First-principles data

a mean-field microkinetic model on rev-vdW-DF2 (worse than guessing on published processes) run on thermal ALD of PtSi on Si-terminated PtSi(011) (axes b < a < c) from PtCl2(CO)2, then Si2Cl6, then H2, doses: 10 Pa for 2 s then 100 Pa for 10 s then 100 Pa for 10 s, with 5 s purges (remark: this model missed its lab check; growth from the precursor alone may be false; the model has no sink for the precursor's carbon, so any that stays limits growth; some by-products' volatility is assumed; saturation is unsure, as dense layers rebuild the surface; no growth of PtSi, with solid C favoured; that may be false, as this functional puts deposition too far uphill; not yet steady) finished: net Pt atom uptake per ALD cycle at 100 °C = 0.00 atoms/nm², net Si atom uptake per ALD cycle at 100 °C = 0.00 atoms/nm², net Pt atom uptake per ALD cycle at 200 °C = 0.015 atoms/nm², net Si atom uptake per ALD cycle at 200 °C = 0.0076 atoms/nm²